crystal	space group	case	functional	result
Hf$_{3}$Te$_{2}$	I4/mmm	Ta$_\text{Hf}$ center (13-fold site), 1 in every 15 substituted	r²SCAN+rVV10	electronic density of states near the Fermi level (within about 0.4 eV) 0.486 states/eV per atom
rutile-type ruthenia	-	Co$_\text{Ru}$ center, with 12.5% cobalt	PBEsol	electronic density of states near the Fermi level (within about 0.4 eV) 0.636 states/eV per atom
Au$_{2}$AgIn$_{2}$Sn	P-4m2	Ge$_\text{Sn}$ center, 1 in every 4 substituted	r²SCAN+D3(BJ)-ATM	electronic density of states near the Fermi level (within about 0.4 eV) 0.340 states/eV per atom
Sr3PdGa3	P-1	neutral Ga vacancy (next to 2 Ga), 28-atom cell	r²SCAN	electronic density of states near the Fermi level (within about 0.4 eV) 0.660 states/eV per atom
ScAg2In	Fm-3m	Cu substituting for Ag, 1 in 16	r²SCAN	electronic density of states near the Fermi level (within about 0.4 eV) 0.370 states/eV per atom
Ta5Cu4Ge4	P-1	neutral Ta-on-Cu antisite, 26-atom cell	r²SCAN	electronic density of states near the Fermi level (within about 0.4 eV) 0.344 states/eV per atom
Zr$_{5}$Ti$_{3}$N$_{8}$	P4/mmm	P$_\text{N}$ center (site 2 of 5), with 12.5% phosphorus	rMS-RPBEl	electronic density of states near the Fermi level (within about 0.4 eV) 0.415 states/eV per atom
Co$_{2}$Ni$_{2}$CuRu$_{2}$	Pm	-	HSE06	electronic density of states near the Fermi level (within about 0.4 eV) 0.389 states/eV per atom; spin polarisation in the vicinity of the Fermi level -12.22 %; maximum local spin moment 2.149 μB